V_O near the orthorhombic Hf0.5Zr0.5O2(100)/amorphous SiO2 interface, within orthorhombic-phase Hf0.5Zr0.5O2 at a distance of 3.0 Å from interface 1
functional: HSE
remark: one site in one model; this method missed its lab check
E(+1/0) − E_v, orthorhombic Hf0.5Zr0.5O2: 4.14 eV
E(0/-1) − E_v, orthorhombic Hf0.5Zr0.5O2: 5.08 eV
E(-1/-2) − E_v, orthorhombic Hf0.5Zr0.5O2: 5.17 eV